Calculated properties

MgTi2B2O2 [R-3m, no. 166] by r2SCAN+rVV10 → calculated band gap 0.00 eV
Nb4CoGe3 [I4/mcm] by r2SCAN → density 8.57 g/cm³, energy above competing phases 103 meV/atom, cohesive energy 5.69 eV/atom, states at Fermi level 0.55 per eV per atom
SrRhHgH [P-6m2] by r2SCAN → phonon-limited resistivity at 300 K along the best direction in r2SCAN 9.47 μΩ cm, ratio of the highest to the lowest resistivity by direction in r2SCAN 1.16, phonon-limited resistivity at 77 K by Ziman's formula in r2SCAN 1.68 μΩ cm, rise of the phonon-limited resistivity with temperature at 300 K 0.44 % per K, Drude lifetime of the electrons at 300 K in r2SCAN 23.8 fs, plasma energy in r2SCAN 4.55 eV
ZnP4O11 [P21/c, no. 14] by r2SCAN → energy of formation -2.18 eV per atom
MoPd4 [I4/m, no. 87] by r2SCAN, from the Fermi surface → mean plasma frequency 4.11 eV
NaSbTe2 [R-3m, no. 166] by the Wannier-Mott model (on r2SCAN's masses and permittivity) → radius of the exciton by the Wannier-Mott model 24.6 Å, binding energy of the exciton by the Wannier-Mott model 0.023 eV
Rb4Hg3Sn3F18 [P-3, no. 147] by r2SCAN+rVV10 → energy above competing phases 39 meV/atom
RbIF2 [C2/m, no. 12] by an optimally tuned hybrid (PBE-based) → tuned share of exact exchange at short range 55.2 %, spread of the Wannier function that it's tuned on 2.83 Å²